DFT results

r2SCAN predicts that Ge1 N4 Sc1 Ta1 in P4₁ has a formation energy of -1.05 eV/atom. r2SCAN+rVV10 predicts that In4S5 in P-3m1 has a volume of 24.6 Å³/atom. r2SCAN+rVV10 gives Ca1 Po1 in P6₃/mmc an energy above competing phases of 16 meV/atom. derived from HSE06, and from the Bethe-Salpeter equation (on r2SCAN's bands, from G0W0's gap), with any spin-orbit correction gives F6 Li3 Tl1 in P31c (gap: G0W0) a photon energy of the first bright exciton, with its try's spin-orbit shift of 5.54 eV. HSE06 predicts that Re3 Ru1 W4 in Im3̄m has a formation energy of 0.10 eV/atom. r2SCAN gives Ir3 Ti4 in I4/mmm a volume of 15.1 Å³/atom. r2SCAN gives O12 Ta1 Y6 in R3̄ a formation energy of -3.65 eV/atom. r2SCAN+D4 gives Ac2 H1 O2 P1 in Imm2 a formation energy of -2.49 eV/atom. r2SCAN predicts that Ga1 H1 Nb1 Ti2 in P4/mmm has a phonon-limited resistivity at 300 K along the best direction in r2SCAN of 79.35 μΩ cm, a ratio of the highest to the lowest resistivity by direction in r2SCAN of 1.02, a phonon-limited resistivity at 77 K by Ziman's formula in r2SCAN of 14.00 μΩ cm, a rise of the phonon-limited resistivity with temperature at 300 K in r2SCAN of 0.359 % per K, a Drude lifetime of the electrons at 300 K in r2SCAN of 4.4 fs and a plasma energy in r2SCAN of 3.73 eV. r2SCAN predicts that CuPd2Ir3O6 in P-3m1 has a volume of 12.5 Å³/atom. r2SCAN predicts that In1 Mn1 O6 Rb6(101̄) surface in P2₁ (remark: perhaps lowered by a distortion) has a surface energy of 0.34 J/m2. r2SCAN predicts that Ta2Zn3Al14Ge in R-3m has a ratio of the second-greatest to the greatest of the three principal plasma energies of 1, a share of sunlight that a flat surface absorbs of 16 %, a transmittance of daylight through a film 10 nm thick of 11 %, a plasmonic quality −ε1/ε2 at 633 nm of 1.34, a reflectance at 633 nm of 84 % and a contrast of the reflectance between polarisations at 633 nm of 4 points.